Relaxed structures from a DFT study of Hf on Y's site next to Si on Y's site in Y2O3 (Ia-3)

They can include metastable forms and reference structures, such as a clean host or a free molecule. Learned potentials proposed many of the starting structures, and made any amorphous part.

A periodic cell (HfO96SiY62, charge +2), relaxed in HSE06:
160
Lattice="0 -10.5872 -10.5872 10.5872 0 10.5872 -10.5872 -10.5872 0" pbc="T T T"
O -1.575 -11.855 -9.434
O -4.123 -14.282 -9.328
O -6.565 -16.999 -8.965
Y -7.944 -18.558 -8.04
Y -4.952 -15.864 -7.945
Y -2.637 -13.231 -7.943
Y -0.33 -10.584 -7.939
O -6.144 -20.146 -6.923
O -6.564 -14.706 -6.896
O -4.018 -11.745 -6.901
O 1.344 -9.447 -6.897
O -4.177 -17.5 -6.564
O -1.144 -12.192 -6.569
O -8.953 -17.162 -6.472
O -3.683 -14.611 -6.451
O -1.574 -9.318 -6.455
Y -5.296 -13.227 -5.639
Y 0.034 -7.944 -5.641
Y -2.646 -16.22 -5.29
Y -7.935 -15.53 -5.299
Y -2.645 -10.928 -5.296
Y 2.678 -10.334 -5.314
Y -5.237 -18.541 -4.946
Y 0 -13.228 -4.949
O -6.875 -17.176 -4.174
O -3.684 -19.925 -4.124
O -1.591 -14.619 -4.139
O 1.575 -11.843 -4.123
O -3.692 -9.32 -4.119
O -1.168 -17.484 -4.023
O -6.456 -14.273 -4.009
O -4.141 -12.187 -4.017
O 1.182 -8.999 -4.037
O -1.158 -6.901 -4.029
O 4.038 -9.429 -3.794
O -4.042 -17.074 -3.705
O -9.314 -14.707 -3.682
O 1.309 -14.725 -3.7
O -1.275 -11.751 -3.694
Y -2.636 -13.234 -2.665
Y 2.644 -13.209 -2.652
Y 0.343 -10.582 -2.651
Y 5.624 -10.593 -2.662
Y 2.644 -7.947 -2.667
Y -2.641 -18.536 -2.632
Y -5.65 -15.88 -2.649
Y -0.334 -15.885 -2.647
Y -7.946 -13.219 -2.625
Y -4.951 -10.586 -2.639
Y -2.639 -7.946 -2.639
Y -0.334 -5.298 -2.646
O -1.291 -20.017 -1.601
O 1.273 -17.042 -1.599
O -4.041 -14.699 -1.587
O 4.02 -11.73 -1.624
O -1.283 -9.45 -1.582
O 1.276 -6.462 -1.608
O -6.544 -11.741 -1.487
O -1.162 -14.287 -1.268
O -9.425 -12.177 -1.263
O 1.168 -12.206 -1.278
O 6.425 -8.999 -1.283
O 4.131 -6.892 -1.276
O -1.159 -3.683 -1.274
O -1.609 -17.148 -1.16
O 3.692 -14.597 -1.197
O -3.672 -11.874 -1.168
O 6.89 -11.862 -1.218
O 1.602 -9.317 -1.165
O -4.13 -9.001 -1.222
O -1.593 -6.57 -1.158
O -6.877 -14.584 -1.124
Y -5.238 -13.225 -0.35
Y 5.295 -13.237 -0.354
Y -0.001 -18.535 -0.349
Y -0.008 -7.945 -0.337
Y 2.644 -16.214 -0.007
Y -2.646 -15.546 -0.006
Y 2.642 -10.931 0.003
Y -7.932 -10.83 0.025
Y -2.667 -10.265 -0.01
Y 7.938 -10.253 -0.003
Y 2.654 -5.637 0.004
Y -2.634 -4.962 0.009
Y -0.003 -13.235 0.342
Y -5.357 -7.926 0.322
Y 5.291 -7.947 0.344
Y 0.034 -2.64 0.349
O -7.108 -9.048 0.875
O 1.586 -14.608 1.152
O -1.639 -11.865 1.165
O 3.683 -9.313 1.161
O -3.686 -6.618 1.173
O 6.896 -6.559 1.164
O 1.677 -3.991 1.203
O 1.155 -17.487 1.277
O -4.181 -14.27 1.285
O 4.131 -12.192 1.259
O -1.251 -8.994 1.281
O 9.433 -8.987 1.272
O 1.148 -6.891 1.271
O -1.314 -14.705 1.631
O 1.246 -11.739 1.602
O 6.567 -9.426 1.601
O 4.022 -6.444 1.623
O -1.247 -4.135 1.599
O 1.338 -1.154 1.625
O -6.174 -11.667 1.679
O -4.248 -9.677 1.765
Y -2.679 -13.234 2.606
Y 2.645 -13.227 2.645
Y -0.373 -10.589 2.647
Y 4.947 -10.587 2.647
Y 2.64 -7.949 2.648
Y 7.953 -7.943 2.648
Y 0.358 -5.282 2.642
Y 5.631 -5.315 2.647
Y 0.349 -15.883 2.656
Si -5.311 -10.619 2.668
Y -2.67 -7.934 2.688
Y 2.666 -2.59 2.733
O -4.308 -11.631 3.595
O 1.246 -9.428 3.682
O -1.297 -6.468 3.675
O 9.317 -6.439 3.698
O 4.092 -4.091 3.725
O 1.147 -14.265 4.024
O -1.263 -12.192 4.013
O 4.13 -8.974 4.027
O 6.461 -6.865 4.033
O 1.198 -3.663 4.016
O 3.684 -11.85 4.13
O -1.636 -9.331 4.146
O 1.596 -6.549 4.141
O 6.79 -3.884 4.219
O 3.637 -1.577 4.498
Y -0.006 -7.944 4.951
Hf 5.219 -2.692 4.984
Y -2.681 -10.931 5.288
Y 2.64 -10.239 5.293
Y 7.948 -5.637 5.31
Y 2.647 -4.959 5.289
Y -0.008 -13.232 5.633
Y 5.295 -7.943 5.643
O 8.99 -4.026 6.445
O 6.358 -1.679 6.418
O 1.588 -11.855 6.456
O 3.697 -6.551 6.452
O 4.252 -3.663 6.491
O 1.157 -8.975 6.554
O -1.329 -11.735 6.871
O 4.021 -9.437 6.911
O 6.578 -6.461 6.904
Y 0.328 -10.589 7.935
Y 2.641 -7.944 7.945
Y 4.974 -5.305 7.941
Y 7.944 -2.68 7.934
O 6.574 -4.144 8.985
O 4.153 -6.866 9.303
O 1.552 -9.335 9.381

A periodic cell (HfO96SiY62), relaxed in HSE06:
160
Lattice="0 -10.5872 -10.5872 10.5872 0 10.5872 -10.5872 -10.5872 0" pbc="T T T"
O -1.575 -11.899 -9.458
O -4.142 -14.299 -9.334
O -6.565 -17.044 -8.989
Y -2.617 -13.298 -7.972
Y -0.303 -10.618 -7.958
Y -7.942 -18.527 -7.941
Y -4.947 -15.89 -7.939
O -4.01 -11.901 -6.985
O -6.566 -14.714 -6.902
O 1.3 -9.435 -6.909
O -6.445 -19.568 -6.565
O -4.129 -17.5 -6.567
O -1.189 -12.191 -6.586
O -3.684 -14.65 -6.459
O -8.996 -17.144 -6.449
O -1.487 -9.351 -6.443
Y -5.286 -13.25 -5.655
Y -0.003 -7.935 -5.633
Y -2.721 -10.901 -5.447
Y -2.64 -16.23 -5.29
Y -7.945 -15.532 -5.295
Y 2.651 -10.234 -5.294
Y -5.291 -18.525 -4.948
Y -0.027 -13.203 -4.947
O -4.034 -9.022 -4.361
O -3.684 -19.902 -4.153
O -6.905 -17.149 -4.133
O -1.619 -14.589 -4.133
O -4.157 -12.093 -4.07
O 1.594 -11.836 -4.131
O -1.147 -17.462 -4.021
O -6.444 -14.277 -4.025
O 1.16 -8.965 -4.019
O -1.233 -6.928 -4.019
O -4.025 -17.038 -3.693
O -9.323 -14.733 -3.687
O 1.254 -14.664 -3.679
O -1.312 -11.69 -3.724
O 4.022 -9.423 -3.687
Y -2.637 -18.523 -2.658
Y -2.665 -13.191 -2.666
Y -5.044 -10.559 -2.668
Y 0.311 -10.56 -2.658
Y 5.641 -10.581 -2.66
Y -0.367 -5.305 -2.659
Y -5.641 -15.885 -2.646
Y -0.343 -15.86 -2.635
Y -7.935 -13.237 -2.649
Y 2.632 -13.2 -2.641
Y 2.644 -7.939 -2.644
Y -2.787 -7.837 -2.642
O -1.257 -20.002 -1.629
O 1.263 -17.023 -1.557
O -4.026 -14.719 -1.605
O -6.547 -11.803 -1.566
O 4.015 -11.728 -1.591
O -1.322 -9.385 -1.641
O 1.251 -6.449 -1.596
O -1.18 -14.254 -1.27
O -9.422 -12.199 -1.28
O 1.157 -12.173 -1.267
O -4.173 -8.991 -1.299
O 6.458 -8.978 -1.311
O 4.135 -6.913 -1.264
O -1.196 -3.704 -1.297
O -1.621 -17.143 -1.155
O -6.904 -14.631 -1.161
O 3.703 -14.647 -1.232
O -3.702 -11.854 -1.166
O 6.892 -11.879 -1.186
O -1.644 -6.566 -1.175
O 1.591 -9.306 -1.145
Y 5.279 -13.227 -0.353
Y -0.024 -7.936 -0.355
Y 0.004 -18.52 -0.34
Y -5.293 -13.245 -0.341
Y 7.974 -10.284 -0.054
Y 2.64 -16.208 0.011
Y -2.655 -15.545 0.009
Y -7.931 -10.937 -0.008
Y 2.653 -10.906 0.031
Y -2.657 -10.241 -0.024
Y 2.652 -5.657 0.003
Y -2.69 -4.954 -0.032
Y -0.004 -13.225 0.344
Y 5.316 -7.959 0.339
Y 0.011 -2.678 0.317
Y -5.285 -7.934 0.354
O 1.616 -14.596 1.158
O -1.608 -11.85 1.161
O -6.889 -9.312 1.152
O -3.685 -6.574 1.161
O 6.896 -6.596 1.24
O 1.618 -4.042 1.164
O 1.152 -17.473 1.289
O -4.152 -14.312 1.294
O -6.44 -12.194 1.288
O 4.137 -12.191 1.275
O 3.718 -9.306 1.255
O -1.157 -8.986 1.262
O 9.44 -9.027 1.272
O 1.188 -6.928 1.299
O 6.585 -9.492 1.454
O -1.272 -14.718 1.597
O 1.271 -11.735 1.606
O -4.02 -9.428 1.595
O 4.042 -6.451 1.616
O -1.258 -4.192 1.556
O 1.29 -1.187 1.59
Y -2.641 -13.24 2.645
Y -5.634 -10.589 2.648
Y -2.636 -7.941 2.648
Y 0.318 -15.886 2.662
Y 2.653 -13.204 2.659
Y -0.329 -10.573 2.65
Y 5.062 -10.589 2.67
Y 7.942 -8.079 2.659
Y 2.673 -7.898 2.694
Y 0.356 -5.294 2.652
Y 5.632 -5.313 2.673
Y 2.655 -2.655 2.651
O -4.018 -11.763 3.687
O 1.332 -9.408 3.699
O -1.26 -6.452 3.689
O 9.254 -6.472 3.702
O 4.027 -4.138 3.714
O 1.157 -14.273 4.022
O -1.155 -12.191 4.017
O 1.141 -3.668 4.025
O 3.731 -11.806 4.142
O -1.579 -9.316 4.135
O 6.893 -4.069 4.131
O 6.336 -7.041 4.231
O 1.624 -6.539 4.168
O 3.697 -1.278 4.155
O 4.301 -8.83 4.281
Si 5.941 -8.629 4.684
Y 5.308 -2.653 4.948
Y 0.016 -7.93 4.957
Y -2.635 -10.932 5.293
Y 2.647 -4.933 5.335
Y 2.677 -10.23 5.377
Y 7.876 -5.65 5.362
Y -0.004 -13.236 5.641
O 1.591 -11.865 6.439
O 8.982 -4.037 6.431
O 6.453 -1.593 6.544
O 1.138 -8.947 6.575
O 4.237 -3.711 6.641
O 3.549 -6.306 6.75
O -1.279 -11.756 6.909
O 3.777 -9.648 7.144
O 6.573 -6.117 7.153
Y 0.363 -10.573 7.941
Y 2.69 -7.933 7.933
Hf 4.885 -5.296 7.93
Y 7.902 -2.676 7.91
O 6.449 -4.128 8.975
O 4.259 -6.773 9.303
O 1.589 -9.308 9.471

A periodic cell (HfO96SiY62, charge -1, net moment 1 μB), relaxed in HSE06:
160
Lattice="0 -10.5872 -10.5872 10.5872 0 10.5872 -10.5872 -10.5872 0" pbc="T T T"
O -1.603 -11.871 -9.434
O -4.147 -14.291 -9.32
O -6.56 -17.007 -8.984
Y -7.926 -18.569 -7.958
Y -4.95 -15.899 -7.928
Y -2.662 -13.246 -7.937
Y -0.38 -10.589 -7.915
O -6.563 -14.727 -6.886
O -4.03 -11.75 -6.907
O 1.211 -9.417 -6.925
O -1.185 -12.201 -6.558
O -4.111 -17.472 -6.543
O -6.653 -19.326 -6.406
O -9.036 -17.113 -6.446
O -3.687 -14.609 -6.443
O -1.636 -9.313 -6.45
Y -5.301 -13.238 -5.637
Y -0.008 -7.923 -5.647
Y 2.661 -10.219 -5.39
Y -2.648 -16.225 -5.271
Y -7.952 -15.534 -5.284
Y -2.659 -10.937 -5.287
Y 0.016 -13.211 -4.956
Y -5.326 -18.519 -4.948
O -1.567 -14.617 -4.153
O -3.677 -19.898 -4.124
O -6.906 -17.117 -4.094
O 1.589 -11.841 -4.114
O -3.691 -9.313 -4.118
O -1.15 -17.494 -4.014
O -6.459 -14.253 -4.018
O -4.136 -12.196 -4.041
O 1.155 -8.969 -4.042
O -1.186 -6.882 -4.028
O -4.009 -17.018 -3.663
O -9.329 -14.704 -3.678
O 1.289 -14.723 -3.716
O -1.265 -11.746 -3.705
O 4.022 -9.447 -3.666
Y -0.321 -15.893 -2.654
Y -2.637 -13.252 -2.667
Y 2.654 -13.211 -2.676
Y 0.357 -10.578 -2.666
Y 5.638 -10.58 -2.661
Y 2.646 -7.94 -2.657
Y -0.353 -5.291 -2.651
Y -2.649 -18.526 -2.641
Y -5.644 -15.863 -2.628
Y -7.923 -13.231 -2.603
Y -4.932 -10.599 -2.629
Y -2.654 -7.941 -2.632
O -1.284 -20.03 -1.601
O 1.289 -17.059 -1.614
O -4.01 -14.711 -1.592
O 4.035 -11.754 -1.609
O -1.271 -9.43 -1.61
O 1.262 -6.441 -1.593
O -6.533 -11.72 -1.546
O -1.131 -14.294 -1.288
O 1.182 -12.192 -1.28
O -3.614 -11.857 -1.251
O 6.448 -8.99 -1.266
O 4.127 -6.904 -1.255
O -1.176 -3.687 -1.269
O -1.582 -17.164 -1.164
O -6.898 -14.636 -1.188
O 3.679 -14.609 -1.186
O -9.426 -12.205 -1.21
O 6.897 -11.868 -1.178
O 1.604 -9.317 -1.159
O -4.129 -9.005 -1.214
O -1.61 -6.563 -1.158
Y 5.288 -13.243 -0.357
Y 0.015 -18.545 -0.338
Y -5.24 -13.19 -0.268
Y -0.004 -7.946 -0.347
Y 2.648 -16.235 0.007
Y -2.629 -15.555 -0.017
Y 2.656 -10.935 -0.008
Y -2.641 -10.304 -0.001
Y 7.936 -10.248 -0.004
Y 2.657 -5.616 0.007
Y -2.667 -4.962 -0.001
Y -7.894 -10.984 0.114
Y 0.039 -13.246 0.325
Y 5.286 -7.947 0.343
Y -5.354 -7.967 0.367
Y -0.011 -2.673 0.37
O -7.07 -9.157 0.949
O -6.875 -12.78 1.124
O -1.493 -11.855 1.126
O 6.893 -6.582 1.147
O 1.628 -14.606 1.162
O 3.685 -9.323 1.163
O -3.682 -6.591 1.178
O 1.574 -4.043 1.245
O 1.119 -17.44 1.257
O -4.104 -14.359 1.252
O 4.15 -12.194 1.265
O -1.165 -8.985 1.278
O 9.415 -8.991 1.272
O 1.153 -6.909 1.276
O -1.269 -14.7 1.585
O 1.306 -11.739 1.608
O 6.558 -9.437 1.606
O 4.017 -6.466 1.606
O -1.292 -4.161 1.608
O -3.993 -9.46 1.774
O 1.259 -1.263 1.776
Si -4.733 -10.952 2.141
Y -2.667 -13.199 2.539
Y 0.34 -15.873 2.65
Y 2.658 -13.238 2.648
Y -0.326 -10.589 2.644
Y 4.944 -10.591 2.648
Y 2.647 -7.947 2.645
Y 7.927 -7.935 2.644
Y 5.622 -5.283 2.619
Y -2.614 -7.905 2.685
Y 0.338 -5.314 2.653
Hf 2.589 -2.662 2.661
O -4.07 -11.562 3.611
O 3.933 -4.1 3.577
O 1.283 -9.433 3.702
O -1.259 -6.452 3.722
O 9.28 -6.43 3.681
O 1.159 -14.244 4.025
O -1.2 -12.18 4.01
O 4.139 -8.983 4.028
O 6.428 -6.872 4.02
O 1.166 -3.672 3.981
O 3.689 -11.856 4.137
O 1.609 -6.563 4.138
O 6.83 -3.951 4.11
O 3.381 -1.488 4.141
O -1.575 -9.31 4.151
Y 5.198 -2.582 4.873
Y 0.02 -7.946 4.973
Y -2.637 -10.901 5.305
Y 2.653 -10.247 5.309
Y 7.911 -5.606 5.278
Y 2.646 -4.944 5.279
Y -0.004 -13.221 5.636
Y 5.29 -7.94 5.646
O 3.677 -6.566 6.449
O 8.974 -4.013 6.439
O 1.605 -11.855 6.476
O 4.148 -3.683 6.504
O 6.425 -1.592 6.494
O 1.172 -8.99 6.578
O -1.284 -11.742 6.898
O 4.035 -9.437 6.901
O 6.555 -6.448 6.893
Y 4.935 -5.292 7.924
Y 7.921 -2.65 7.918
Y 0.358 -10.601 7.977
Y 2.662 -7.981 7.982
O 6.554 -4.139 8.97
O 4.164 -6.888 9.314
O 1.571 -9.363 9.421

A periodic cell (HfO96SiY62, charge +2), relaxed in DD-r2SCAN (26.7% exact exchange):
160
Lattice="0 -10.5661 -10.5661 10.5661 0 10.5661 -10.5661 -10.5661 0" pbc="T T T"
O -1.573 -11.831 -9.415
O -4.114 -14.252 -9.309
O -6.551 -16.966 -8.946
Y -7.924 -18.522 -8.018
Y -4.944 -15.831 -7.929
Y -2.632 -13.204 -7.927
Y -0.328 -10.563 -7.923
O -6.127 -20.109 -6.909
O -6.551 -14.676 -6.882
O -4.011 -11.721 -6.887
O 1.34 -9.428 -6.883
O -4.17 -17.465 -6.553
O -1.143 -12.167 -6.555
O -8.933 -17.129 -6.458
O -3.676 -14.581 -6.438
O -1.572 -9.299 -6.441
Y -5.286 -13.2 -5.626
Y 0.033 -7.927 -5.627
Y -2.644 -16.186 -5.279
Y -7.92 -15.5 -5.288
Y -2.64 -10.905 -5.284
Y 2.671 -10.315 -5.303
Y -5.232 -18.508 -4.944
Y -0.001 -13.202 -4.94
O -6.862 -17.143 -4.166
O -3.68 -19.885 -4.117
O -1.59 -14.591 -4.13
O 1.571 -11.82 -4.115
O -3.684 -9.301 -4.11
O -1.168 -17.45 -4.015
O -6.443 -14.244 -4.001
O -4.134 -12.162 -4.008
O 1.179 -8.983 -4.029
O -1.156 -6.887 -4.021
O 4.029 -9.411 -3.786
O -4.036 -17.041 -3.698
O -9.296 -14.676 -3.674
O 1.305 -14.696 -3.692
O -1.273 -11.728 -3.685
Y -2.634 -13.209 -2.658
Y 5.61 -10.572 -2.657
Y 2.639 -7.931 -2.66
Y -2.639 -18.498 -2.628
Y -0.333 -15.853 -2.641
Y -5.636 -15.847 -2.643
Y -7.929 -13.191 -2.619
Y 2.64 -13.184 -2.649
Y -4.943 -10.564 -2.632
Y 0.339 -10.562 -2.645
Y -2.635 -7.93 -2.633
Y -0.332 -5.287 -2.64
O -1.29 -19.977 -1.598
O 1.269 -17.007 -1.595
O -4.036 -14.669 -1.581
O 4.011 -11.707 -1.621
O -1.281 -9.432 -1.577
O 1.273 -6.449 -1.605
O -6.532 -11.716 -1.484
O -1.162 -14.257 -1.264
O -9.406 -12.151 -1.259
O 1.164 -12.182 -1.275
O 6.411 -8.98 -1.28
O 4.122 -6.878 -1.272
O -1.156 -3.674 -1.271
O -1.608 -17.113 -1.158
O 3.683 -14.569 -1.195
O -3.667 -11.849 -1.163
O 6.876 -11.838 -1.215
O 1.599 -9.298 -1.163
O -4.122 -8.982 -1.218
O -1.591 -6.556 -1.156
O -6.865 -14.553 -1.119
Y 5.284 -13.21 -0.351
Y -0.002 -18.497 -0.346
Y -5.233 -13.194 -0.34
Y -0.008 -7.929 -0.334
Y 2.639 -16.181 -0.005
Y -2.643 -15.516 -0.004
Y 2.636 -10.908 0.003
Y -7.918 -10.806 0.026
Y -2.663 -10.246 -0.007
Y 7.921 -10.234 -0.003
Y 2.647 -5.623 0.005
Y -2.629 -4.953 0.009
Y -0.005 -13.208 0.341
Y -5.344 -7.911 0.321
Y 5.279 -7.931 0.343
Y 0.034 -2.635 0.348
O -7.09 -9.033 0.878
O 1.583 -14.579 1.15
O -1.638 -11.841 1.165
O 3.674 -9.294 1.159
O -3.678 -6.604 1.17
O 6.881 -6.546 1.163
O 1.676 -3.981 1.202
O 1.154 -17.454 1.276
O -4.174 -14.241 1.287
O 4.123 -12.168 1.257
O -1.248 -8.976 1.278
O 9.413 -8.969 1.27
O 1.145 -6.876 1.27
O -1.312 -14.675 1.63
O 1.242 -11.716 1.6
O 6.552 -9.407 1.599
O 4.013 -6.43 1.622
O -1.244 -4.125 1.597
O 1.335 -1.151 1.623
O -6.157 -11.641 1.679
O -4.241 -9.661 1.766
Y 0.347 -15.851 2.65
Y -2.676 -13.206 2.605
Y 2.638 -13.201 2.64
Y -0.37 -10.568 2.643
Y 4.938 -10.565 2.642
Y 2.633 -7.932 2.643
Y 7.935 -7.927 2.644
Y 0.355 -5.27 2.64
Y 5.618 -5.304 2.644
Si -5.298 -10.599 2.665
Y -2.666 -7.92 2.682
Y 2.664 -2.582 2.726
O -4.304 -11.608 3.588
O 1.243 -9.408 3.676
O -1.295 -6.455 3.667
O 9.298 -6.426 3.691
O 4.087 -4.078 3.721
O 1.145 -14.237 4.016
O -1.261 -12.168 4.007
O 4.122 -8.955 4.02
O 6.448 -6.851 4.027
O 1.197 -3.654 4.009
O 3.676 -11.826 4.123
O -1.635 -9.312 4.137
O 1.593 -6.536 4.133
O 6.775 -3.874 4.215
O 3.634 -1.572 4.49
Y -0.007 -7.927 4.943
Hf 5.21 -2.685 4.976
Y -2.678 -10.908 5.276
Y 2.634 -10.219 5.283
Y 7.931 -5.623 5.3
Y 2.642 -4.949 5.278
Y -0.009 -13.204 5.62
Y 5.284 -7.927 5.631
O 1.585 -11.83 6.443
O 3.689 -6.537 6.44
O 8.971 -4.017 6.432
O 6.344 -1.676 6.405
O 1.154 -8.956 6.542
O 4.243 -3.653 6.478
O -1.327 -11.711 6.858
O 4.013 -9.418 6.898
O 6.565 -6.447 6.89
Y 0.323 -10.567 7.919
Y 2.635 -7.928 7.931
Y 4.965 -5.293 7.926
Y 7.926 -2.673 7.917
O 6.56 -4.134 8.967
O 4.144 -6.853 9.285
O 1.549 -9.316 9.364

A periodic cell (HfO96SiY62), relaxed in DD-r2SCAN (26.7% exact exchange):
160
Lattice="0 -10.5661 -10.5661 10.5661 0 10.5661 -10.5661 -10.5661 0" pbc="T T T"
O -1.574 -11.875 -9.437
O -4.136 -14.27 -9.314
O -6.553 -17.01 -8.969
Y -2.613 -13.272 -7.954
Y -7.928 -18.49 -7.924
Y -4.941 -15.858 -7.921
Y -0.303 -10.597 -7.94
O -4.004 -11.879 -6.97
O -6.555 -14.684 -6.887
O 1.296 -9.416 -6.893
O -6.434 -19.529 -6.55
O -4.123 -17.465 -6.551
O -1.189 -12.167 -6.571
O -8.979 -17.11 -6.435
O -3.678 -14.621 -6.445
O -1.486 -9.332 -6.427
Y -5.276 -13.223 -5.641
Y -0.004 -7.919 -5.619
Y -2.719 -10.876 -5.432
Y -2.636 -16.196 -5.277
Y -7.93 -15.502 -5.283
Y 2.644 -10.215 -5.281
Y -5.282 -18.488 -4.937
Y -0.028 -13.176 -4.938
O -4.036 -8.998 -4.35
O -3.678 -19.862 -4.143
O -6.893 -17.115 -4.123
O -1.617 -14.56 -4.123
O -4.15 -12.068 -4.061
O 1.588 -11.811 -4.121
O -1.146 -17.427 -4.011
O -6.432 -14.249 -4.015
O 1.157 -8.947 -4.009
O -1.233 -6.916 -4.01
O -4.019 -17.004 -3.683
O -9.306 -14.704 -3.678
O 1.251 -14.635 -3.67
O -1.313 -11.664 -3.716
O 4.013 -9.404 -3.677
Y -2.633 -18.486 -2.651
Y -2.662 -13.166 -2.659
Y 5.627 -10.56 -2.652
Y -5.035 -10.537 -2.66
Y 0.307 -10.538 -2.651
Y -0.367 -5.296 -2.653
Y -5.63 -15.853 -2.638
Y -0.341 -15.828 -2.628
Y -7.92 -13.209 -2.643
Y 2.627 -13.174 -2.634
Y 2.637 -7.923 -2.637
Y -2.785 -7.825 -2.638
O -1.255 -19.962 -1.624
O 1.261 -16.989 -1.555
O -4.019 -14.69 -1.6
O -6.534 -11.78 -1.561
O 4.005 -11.704 -1.585
O -1.322 -9.365 -1.637
O 1.247 -6.435 -1.591
O -1.18 -14.224 -1.265
O -9.404 -12.175 -1.276
O 1.153 -12.147 -1.262
O -4.167 -8.973 -1.292
O 6.445 -8.961 -1.306
O 4.126 -6.9 -1.259
O -1.196 -3.697 -1.293
O -1.618 -17.108 -1.15
O -6.892 -14.602 -1.157
O 3.695 -14.619 -1.23
O 6.876 -11.857 -1.182
O -3.696 -11.829 -1.163
O -1.643 -6.553 -1.172
O 1.585 -9.287 -1.141
Y 0.002 -18.483 -0.335
Y -5.284 -13.219 -0.335
Y 5.266 -13.2 -0.347
Y -0.026 -7.918 -0.35
Y 7.958 -10.265 -0.052
Y 2.634 -16.173 0.012
Y -2.652 -15.516 0.012
Y -7.916 -10.913 -0.007
Y 2.646 -10.881 0.034
Y -2.653 -10.222 -0.021
Y 2.646 -5.645 0.006
Y -2.687 -4.947 -0.032
Y -0.005 -13.198 0.344
Y 5.304 -7.944 0.338
Y 0.01 -2.673 0.316
Y -5.276 -7.918 0.353
O 1.611 -14.566 1.158
O -1.607 -11.826 1.161
O -6.877 -9.294 1.152
O -3.679 -6.56 1.161
O 6.882 -6.584 1.241
O 1.614 -4.035 1.163
O 1.149 -17.438 1.287
O -4.145 -14.285 1.294
O -6.429 -12.17 1.288
O 4.127 -12.165 1.275
O 3.709 -9.288 1.257
O -1.157 -8.967 1.261
O 9.419 -9.008 1.271
O 1.184 -6.915 1.298
O 6.57 -9.474 1.453
O -1.27 -14.688 1.595
O 1.266 -11.711 1.605
O -4.014 -9.409 1.595
O 4.034 -6.44 1.615
O -1.256 -4.185 1.553
O 1.286 -1.186 1.588
Y -2.638 -13.214 2.642
Y -5.623 -10.567 2.645
Y -0.328 -10.552 2.647
Y -2.633 -7.926 2.645
Y 0.353 -5.285 2.649
Y 2.648 -2.65 2.648
Y 0.313 -15.854 2.658
Y 2.645 -13.176 2.657
Y 5.052 -10.567 2.668
Y 7.922 -8.063 2.657
Y 2.67 -7.882 2.695
Y 5.619 -5.304 2.674
O -4.012 -11.74 3.682
O 1.327 -9.39 3.694
O 9.232 -6.459 3.695
O -1.259 -6.438 3.683
O 4.018 -4.13 3.709
O 1.153 -14.244 4.016
O -1.154 -12.166 4.012
O 1.138 -3.661 4.02
O 3.723 -11.78 4.136
O -1.578 -9.297 4.129
O 6.877 -4.06 4.126
O 3.688 -1.276 4.149
O 6.318 -7.03 4.228
O 1.619 -6.525 4.162
O 4.289 -8.805 4.281
Si 5.918 -8.606 4.683
Y 5.296 -2.648 4.942
Y 0.013 -7.914 4.952
Y -2.631 -10.908 5.285
Y 2.641 -4.925 5.327
Y 2.67 -10.209 5.367
Y 7.857 -5.639 5.352
Y -0.006 -13.209 5.63
O 1.587 -11.841 6.427
O 8.961 -4.031 6.419
O 6.438 -1.59 6.533
O 1.135 -8.927 6.565
O 4.229 -3.705 6.632
O 3.549 -6.294 6.738
O -1.278 -11.733 6.898
O 3.768 -9.631 7.133
O 6.558 -6.103 7.141
Y 0.361 -10.552 7.926
Y 2.685 -7.915 7.92
Hf 4.878 -5.283 7.917
Y 7.883 -2.672 7.896
O 6.43 -4.122 8.957
O 4.252 -6.755 9.286
O 1.587 -9.288 9.453
